copper(II) tantalate (P-421m) | HSE (remark: doubtful: it includes the strain energy of another functional's geometry) | E_form: -2.44 eV/atom
SnVHfS6 (Cm) | OFR2 | net magnetic moment μ: 0.11 Bohr magnetons per atom
IrU2C2 (I4/mmm) | MACE-MPA-0 (machine-learned potential) (remark: without LO-TO splitting) | highest optical phonon frequency at Γ: 528 cm-1
CrBaS2 (P4/nmm) | MACE-MPA-0 (machine-learned potential) | volume per atom: 24.7 Å^3/atom